{"compound": "Mg5Ga", "space_group": "P-6m2", "method": "DFT (r2SCAN)", "ratio of absorption cross-section to particle volume for a small sphere suspended in water at wavelengths of 400 to 700 nm [μm²/μm³]": 5.4, "ratio of absorption cross-section to particle volume for a small sphere suspended in water at wavelengths of 700 to 1350 nm [μm²/μm³]": 1.3}
{"compound": "TiMnFe", "space_group": "Imma", "method": "DFT (r2SCAN)", "ratio of absorption cross-section to particle volume for a small sphere suspended in water at wavelengths of 400 to 700 nm [μm²/μm³]": 13, "ratio of absorption cross-section to particle volume for a small sphere suspended in water at wavelengths of 700 to 1350 nm [μm²/μm³]": 3.8}
{"compound": "SrScZn4", "space_group": "P6/mmm", "method": "DFT (r2SCAN)", "ratio of absorption cross-section to particle volume for a small sphere suspended in water at wavelengths of 400 to 700 nm [μm²/μm³]": 21, "ratio of absorption cross-section to particle volume for a small sphere suspended in water at wavelengths of 700 to 1350 nm [μm²/μm³]": 4.7}
{"compound": "LaYPdCu", "space_group": "Amm2", "method": "DFT (r2SCAN)", "ratio of absorption cross-section to particle volume for a small sphere suspended in water at wavelengths of 400 to 700 nm [μm²/μm³]": 23, "ratio of absorption cross-section to particle volume for a small sphere suspended in water at wavelengths of 700 to 1350 nm [μm²/μm³]": 7.1}
{"compound": "TiRh2Pt", "space_group": "P4/mmm", "method": "DFT (r2SCAN)", "ratio of absorption cross-section to particle volume for a small sphere suspended in water at wavelengths of 400 to 700 nm [μm²/μm³]": 6.2, "ratio of absorption cross-section to particle volume for a small sphere suspended in water at wavelengths of 700 to 1350 nm [μm²/μm³]": 2.5}
{"compound": "HoIrSi3", "space_group": "I4mm", "method": "DFT (r2SCAN)", "ratio of absorption cross-section to particle volume for a small sphere suspended in water at wavelengths of 400 to 700 nm [μm²/μm³]": 11, "ratio of absorption cross-section to particle volume for a small sphere suspended in water at wavelengths of 700 to 1350 nm [μm²/μm³]": 4.7}
{"compound": "ZrNb3Ru4", "space_group": "Pmmm", "method": "DFT (r2SCAN)", "ratio of absorption cross-section to particle volume for a small sphere suspended in water at wavelengths of 400 to 700 nm [μm²/μm³]": 7.7, "ratio of absorption cross-section to particle volume for a small sphere suspended in water at wavelengths of 700 to 1350 nm [μm²/μm³]": 5.6}
{"compound": "MnCoAs", "space_group": "P-62m", "method": "DFT (r2SCAN)", "ratio of absorption cross-section to particle volume for a small sphere suspended in water at wavelengths of 400 to 700 nm [μm²/μm³]": 15, "ratio of absorption cross-section to particle volume for a small sphere suspended in water at wavelengths of 700 to 1350 nm [μm²/μm³]": 5.5}
{"compound": "Sc2TiRu3", "space_group": "P4/mmm", "method": "DFT (r2SCAN)", "ratio of absorption cross-section to particle volume for a small sphere suspended in water at wavelengths of 400 to 700 nm [μm²/μm³]": 9.9, "ratio of absorption cross-section to particle volume for a small sphere suspended in water at wavelengths of 700 to 1350 nm [μm²/μm³]": 8.0}
{"compound": "La2YZn2Ga2", "space_group": "R-3m", "method": "DFT (r2SCAN)", "ratio of absorption cross-section to particle volume for a small sphere suspended in water at wavelengths of 400 to 700 nm [μm²/μm³]": 15, "ratio of absorption cross-section to particle volume for a small sphere suspended in water at wavelengths of 700 to 1350 nm [μm²/μm³]": 3.5}
{"compound": "LaSnOSe2", "space_group": "P4/nmm", "method": "r2SCAN+rVV10", "ratio of absorption cross-section to particle volume for a small sphere suspended in water at wavelengths of 400 to 700 nm [μm²/μm³]": 12, "ratio of absorption cross-section to particle volume for a small sphere suspended in water at wavelengths of 700 to 1350 nm [μm²/μm³]": 13}
{"compound": "Sr2Pd4Zn5", "space_group": "Fmmm", "method": "DFT (r2SCAN)", "ratio of absorption cross-section to particle volume for a small sphere suspended in water at wavelengths of 400 to 700 nm [μm²/μm³]": 27, "ratio of absorption cross-section to particle volume for a small sphere suspended in water at wavelengths of 700 to 1350 nm [μm²/μm³]": 4.3}
{"compound": "Ba2Pd4InGe", "space_group": "P-3m1", "method": "DFT (r2SCAN)", "ratio of absorption cross-section to particle volume for a small sphere suspended in water at wavelengths of 400 to 700 nm [μm²/μm³]": 30, "ratio of absorption cross-section to particle volume for a small sphere suspended in water at wavelengths of 700 to 1350 nm [μm²/μm³]": 6.0}
{"compound": "NaBaPt2Pb4", "space_group": "Amm2", "method": "DFT (r2SCAN)", "ratio of absorption cross-section to particle volume for a small sphere suspended in water at wavelengths of 400 to 700 nm [μm²/μm³]": 16, "ratio of absorption cross-section to particle volume for a small sphere suspended in water at wavelengths of 700 to 1350 nm [μm²/μm³]": 7.3}
{"compound": "MgTi5Rh6", "space_group": "Immm", "method": "DFT (r2SCAN)", "ratio of absorption cross-section to particle volume for a small sphere suspended in water at wavelengths of 400 to 700 nm [μm²/μm³]": 9.5, "ratio of absorption cross-section to particle volume for a small sphere suspended in water at wavelengths of 700 to 1350 nm [μm²/μm³]": 7.1}
{"compound": "Ba2MgPt2In3", "space_group": "Cm", "method": "DFT (r2SCAN)", "ratio of absorption cross-section to particle volume for a small sphere suspended in water at wavelengths of 400 to 700 nm [μm²/μm³]": 19, "ratio of absorption cross-section to particle volume for a small sphere suspended in water at wavelengths of 700 to 1350 nm [μm²/μm³]": 6.8}
{"compound": "La3Al2Sn4", "space_group": "C2/m", "method": "DFT (r2SCAN)", "ratio of absorption cross-section to particle volume for a small sphere suspended in water at wavelengths of 400 to 700 nm [μm²/μm³]": 15, "ratio of absorption cross-section to particle volume for a small sphere suspended in water at wavelengths of 700 to 1350 nm [μm²/μm³]": 6.1}
{"compound": "La2Pd3AuAs4", "space_group": "P-4m2", "method": "DFT (r2SCAN)", "ratio of absorption cross-section to particle volume for a small sphere suspended in water at wavelengths of 400 to 700 nm [μm²/μm³]": 16, "ratio of absorption cross-section to particle volume for a small sphere suspended in water at wavelengths of 700 to 1350 nm [μm²/μm³]": 7.7}
{"compound": "Hf2N", "space_group": "I41/amd", "method": "DFT (r2SCAN)", "ratio of absorption cross-section to particle volume for a small sphere suspended in water at wavelengths of 400 to 700 nm [μm²/μm³]": 17, "ratio of absorption cross-section to particle volume for a small sphere suspended in water at wavelengths of 700 to 1350 nm [μm²/μm³]": 5.1}
{"compound": "TiN", "method": "DFT (r2SCAN)", "ratio of absorption cross-section to particle volume for a small sphere suspended in water at wavelengths of 400 to 700 nm [μm²/μm³]": 45, "ratio of absorption cross-section to particle volume for a small sphere suspended in water at wavelengths of 700 to 1350 nm [μm²/μm³]": 1.4}
{"compound": "YPd2Zn", "space_group": "P6_3/mmc", "method": "DFT (r2SCAN)", "ratio of absorption cross-section to particle volume for a small sphere suspended in water at wavelengths of 400 to 700 nm [μm²/μm³]": 24, "ratio of absorption cross-section to particle volume for a small sphere suspended in water at wavelengths of 700 to 1350 nm [μm²/μm³]": 5.3}
{"compound": "Y2BiTeO8", "space_group": "Cmmm", "method": "DFT (r2SCAN)", "ratio of absorption cross-section to particle volume for a small sphere suspended in water at wavelengths of 400 to 700 nm [μm²/μm³]": 6.2, "ratio of absorption cross-section to particle volume for a small sphere suspended in water at wavelengths of 700 to 1350 nm [μm²/μm³]": 12}
{"compound": "Ca2Pd2GaAl", "space_group": "Ibam", "method": "DFT (r2SCAN)", "ratio of absorption cross-section to particle volume for a small sphere suspended in water at wavelengths of 400 to 700 nm [μm²/μm³]": 34, "ratio of absorption cross-section to particle volume for a small sphere suspended in water at wavelengths of 700 to 1350 nm [μm²/μm³]": 2.9}
{"compound": "Y6Mg23Au", "space_group": "Fm-3m", "method": "DFT (r2SCAN)", "ratio of absorption cross-section to particle volume for a small sphere suspended in water at wavelengths of 400 to 700 nm [μm²/μm³]": 16, "ratio of absorption cross-section to particle volume for a small sphere suspended in water at wavelengths of 700 to 1350 nm [μm²/μm³]": 4.0}